First-principles data

At the optB88-vdW level, YRuP (space group P-62m) shows a density of states within about 0.2 eV of the Fermi level of 0.292 states/eV per atom.
According to BEEF-vdW, Hg5S4Se (space group I4/mmm) has a density of states within about 0.2 eV of the Fermi level of 0.505 states/eV per atom.
According to GGA-PBEsol, Y4Au3Li (space group P4/mmm) has a density of states within about 0.2 eV of the Fermi level of 0.689 states/eV per atom.
At the vdW-DF3-opt1 level, NbRu2Al (space group Fm-3m) shows a density of states within about 0.2 eV of the Fermi level of 0.080 states/eV per atom.
At the GGA-PBEsol level, L12 Pt3Sn (space group Pm-3m) (-1% biaxial strain in the (001) plane) shows a density of states within about 0.2 eV of the Fermi level of 0.301 states/eV per atom, a mean Fermi velocity of 3.199 10⁵ m/s, an energy relative to the unstrained cell of 2.604 meV/atom and a mean in-plane stress, positive in tension of -2.664 GPa.
At the DFT-LDA level, Li2CdIn (space group F-43m) shows a density of states within about 0.2 eV of the Fermi level of 0.244 states/eV per atom and a mean Fermi velocity of 11.23 10⁵ m/s.
According to LAK, distrontium cuprate (Sr2CuO3) (space group Immm) (biaxial ε∥ = +2.4%, (001) plane) has a density of states within about 0.2 eV of the Fermi level of 0.113 states/eV per atom.
At the r2SCAN+rVV10 level, Pt6InSi (space group P4/mmm) shows a density of states within about 0.2 eV of the Fermi level of 0.492 states/eV per atom.
According to HSE, ZrPt2 (space group Immm) has a density of states within about 0.2 eV of the Fermi level of 0.408 states/eV per atom, a mean Fermi velocity of 4.874 10⁵ m/s, a shear modulus (Hill average) of 57.98 GPa, a Young's modulus (Hill average) of 158.5 GPa and a Poisson's ratio (Hill average) of 0.367.
At the r²SCAN level, TaRh (space group P21/m) shows a density of states within about 0.2 eV of the Fermi level of 0.629 states/eV per atom, a mean Fermi velocity of 4.809 10⁵ m/s, a Drude plasma energy (mean over directions) of 5.360 eV and a resistivity times mean free path, ρλ (mean over directions) of 9.635 10⁻¹⁶ Ω m².
According to r²SCAN, MgZr3Pt2AuAl2 (space group Amm2) has a density of states within about 0.2 eV of the Fermi level of 0.349 states/eV per atom.
According to r2SCAN+D4, T′-phase lanthanum cuprate has a density of states within about 0.2 eV of the Fermi level of 0.107 states/eV per atom.
According to r²SCAN, SiB (space group R3m) (on the lattice of AlB) has a density of states within about 0.2 eV of the Fermi level of 0.246 states/eV per atom, a mean Fermi velocity of 13.21 10⁵ m/s, a Drude plasma energy (mean over directions) of 10.63 eV, a Drude plasma energy (in the basal plane) of 10.38 eV, a Drude plasma energy (along c) of 11.13 eV and a resistivity times mean free path, ρλ (mean over directions) of 6.336 10⁻¹⁶ Ω m².
According to r2SCAN+rVV10, La2Ag3NiAl2 (space group P3m1) (lattice parameters set to La2Pd3NiAl2 values) has a density of states within about 0.2 eV of the Fermi level of 0.750 states/eV per atom.
At the DFT-LDA level, GaAlNP (space group P2221) shows a density of states within about 0.2 eV of the Fermi level of 0.081 states/eV per atom.
According to rVV10, Ga3AlP2Sb2 (space group P3m1) (lattice parameters set to Ga3AlAs2Sb2 values) has a density of states within about 0.2 eV of the Fermi level of 0.057 states/eV per atom.
At the GGA-PBEsol level, Cu2GaZn3 (space group P-4m2) (on the lattice of Cu2GaAl3) shows a density of states within about 0.2 eV of the Fermi level of 0.326 states/eV per atom, a Drude plasma energy (mean over directions) of 8.802 eV, a Drude plasma energy (in the basal plane) of 8.915 eV, a Drude plasma energy (along c) of 8.570 eV, a resistivity times mean free path, ρλ (mean over directions) of 7.556 10⁻¹⁶ Ω m² and a resistivity times mean free path, ρλ (in the basal plane) of 7.393 10⁻¹⁶ Ω m².
At the LDA (VWN) level, NiPtCuAl (space group Pmmm) shows a density of states within about 0.2 eV of the Fermi level of 0.267 states/eV per atom.
According to GGA-PBEsol, In3AlNSb3 (space group Amm2) has a density of states within about 0.2 eV of the Fermi level of 0.260 states/eV per atom.
At the revTPSS level, WMoSn (space group I4/mmm) (biaxial ε∥ = -0.5%, (001) plane) shows a density of states within about 0.2 eV of the Fermi level of 0.335 states/eV per atom.
According to HSE, Ta3Nb4 (space group I4/mmm) (biaxial ε∥ = +1.5%, (110) plane) has a density of states within about 0.2 eV of the Fermi level of 1.169 states/eV per atom, an energy relative to the unstrained cell of 3.341 meV/atom and a mean in-plane stress, positive in tension of 2.145 GPa.
At the optB88-vdW level, MoPt (space group P-6m2) (lattice parameters set to MoRu values) shows a density of states within about 0.2 eV of the Fermi level of 0.733 states/eV per atom, a mean Fermi velocity of 5.918 10⁵ m/s, a Drude plasma energy (mean over directions) of 7.324 eV, a Drude plasma energy (in the basal plane) of 7.510 eV, a Drude plasma energy (along c) of 6.939 eV and a resistivity times mean free path, ρλ (mean over directions) of 6.113 10⁻¹⁶ Ω m².
According to r²SCAN, LaCuZn2Al (space group Imm2) has a density of states within about 0.2 eV of the Fermi level of 0.642 states/eV per atom, a Drude plasma energy (mean over directions) of 4.777 eV and a resistivity times mean free path, ρλ (mean over directions) of 12.29 10⁻¹⁶ Ω m².
At the r2SCAN+SOC level, PdAuAgIn (space group P42/mmc) shows a density of states within about 0.2 eV of the Fermi level of 0.345 states/eV per atom.
According to OFR2, HfZrS3Te (space group P3m1) (biaxial ε∥ = -0.75%, (0001) plane) has a density of states within about 0.2 eV of the Fermi level of 0.219 states/eV per atom.
At the GGA-PBEsol level, HfNb2Mo5 (space group I4/mmm) shows a density of states within about 0.2 eV of the Fermi level of 0.684 states/eV per atom, a shear modulus (Hill average) of 90.00 GPa, a Young's modulus (Hill average) of 238.8 GPa, an elastic constant C11 of 399.0 GPa, an elastic constant C12 of 144.9 GPa and an elastic constant C13 of 145.2 GPa.
According to GGA-PBEsol, Mg4LaZn3 (space group P4/mmm) has a density of states within about 0.2 eV of the Fermi level of 0.689 states/eV per atom.
At the WC level, Ta2SiGe3 (space group Cm) shows a density of states within about 0.2 eV of the Fermi level of 0.278 states/eV per atom.
At the BEEF-vdW level, Sr2PtAl (space group R3m) (+2% strain along [11-20], no Poisson relaxation) shows a density of states within about 0.2 eV of the Fermi level of 0.854 states/eV per atom, a mean Fermi velocity of 4.116 10⁵ m/s, an energy relative to the unstrained cell of 1.962 meV/atom and a uniaxial stress, positive in tension of 0.902 GPa.
According to GGA-PBEsol, WMoN (space group P4/nmm) (on the lattice of VMoN) has a density of states within about 0.2 eV of the Fermi level of 0.458 states/eV per atom.
According to optB88-vdW, Mg4IrCuGe2 (space group P-6m2) has a density of states within about 0.2 eV of the Fermi level of 0.290 states/eV per atom.
At the r2SCAN+rVV10 level, ScTiNi4 (space group F-43m) shows a density of states within about 0.2 eV of the Fermi level of 0.839 states/eV per atom.